LAK on r²SCAN geometries gives an In atom (bonded to 4 O at 2.03 to 2.09 Å) in underdense amorphous InGaZnO<sub>4</sub> of density 4.75 g/cm³ (undefected host, quenched structure no. 4) (remark: such values missed their lab check, which had only other elements; a learned potential made the glass) a quadrupole coupling constant C_Q of ¹¹⁵In of 167 MHz.